HISS run on F_O in amorphous In-Ga-Zn-O (In:Ga:Zn = 5:1:6), O site, d(In–O) = 2.14, 2.20, 2.21 Å in the defect-free cell (remark: a learned potential made the glass; not checked against measurements; one site in one model) finished: Fermi level, counted upwards from the conduction band minimum, at which the ion takes two electrons and parts into a neutral O vacancy and a distant ion (charge +1) = 0.29 eV
r²SCAN run on substitutional fluorine impurity (F_O) in an amorphous oxide of In and Ga in the atomic ratio 2:1, per-site values, averaged (remark: a learned potential made the glass; not checked against measurements; the sites that gave a value needn't be typical; some of the neutral vacancies are shallow in r2SCAN, and may ionise in a larger cell) finished: Fermi level, counted upwards from the conduction band minimum, at which the ion takes two electrons and parts into a neutral O vacancy and a distant ion (charge +1) = 1.09 eV
HSE06 run on substitutional chlorine impurity (Cl_O) in an amorphous oxide of Ga and Zn in the atomic ratio 1:1, parent site O, CN = 3: Ga (1.79 Å), Zn (1.90 Å), Zn (1.95 Å) (remark: a learned potential made the glass; not checked against measurements; one site in one model) finished: Fermi level, counted upwards from the conduction band minimum, at which the ion takes two electrons and parts into a neutral O vacancy and a distant ion (charge +1) = -0.37 eV
HSE06 run on substitutional F at the O site in amorphous InGaZnO₄ quenched at 270 K/ps, O site originally coordinated by Ga (1.88 Å), two In (2.08 and 2.36 Å) and Zn (2.28 Å) (remark: a learned potential made the glass; not checked against measurements; one site in one model; includes a lasting rearrangement of the glass) finished: Fermi level, counted upwards from the conduction band minimum, at which the ion takes two electrons and parts into a neutral O vacancy and a distant ion (charge +1) = 0.26 eV
r²SCAN run on Cl_O in amorphous In-Ga-Zn-O (In:Ga:Zn = 4:2:3), at the oxygen site bound to gallium at 1.89 and 1.92 Å and to indium at 2.29 and 2.30 Å prior to defect formation (remark: a learned potential made the glass; not checked against measurements; one site in one model; may include the glass's own relaxation) finished: Fermi level, counted upwards from the conduction band minimum, at which the ion takes two electrons and parts into a neutral O vacancy and a distant ion (charge +1) = 0.63 eV
r²SCAN run on substitutional fluorine impurity (F_O) in an amorphous oxide of In and Zn in the atomic ratio 2:1, O site, first-shell In at 2.10, 2.18, 2.26 and 2.26 Å in the undefected cell (remark: a learned potential made the glass; not checked against measurements; one site in one model) finished: Fermi level, counted upwards from the conduction band minimum, at which the ion takes two electrons and parts into a neutral O vacancy and a distant ion (charge +1) = 1.03 eV
r²SCAN run on substitutional fluorine impurity (F_O) in an amorphous oxide of In and Ga in the atomic ratio 1:5, O site, first-shell Ga at 1.89, 1.93, 2.06 and 2.28 Å in the undefected cell (remark: a learned potential made the glass; not checked against measurements; one site in one model; includes a lasting rearrangement of the glass) finished: Fermi level, counted upwards from the conduction band minimum, at which the ion takes two electrons and parts into a neutral O vacancy and a distant ion (charge +1) = 0.76 eV
HISS run on substitutional fluorine impurity (F_O) in an amorphous oxide of Ga and Zn in the atomic ratio 1:5, O site originally coordinated by Ga (1.82 Å) and three Zn (1.94, 2.07 and 2.11 Å) (remark: a learned potential made the glass; not checked against measurements; one site in one model) finished: Fermi level, counted upwards from the conduction band minimum, at which the ion takes two electrons and parts into a neutral O vacancy and a distant ion (charge +1) = 0.06 eV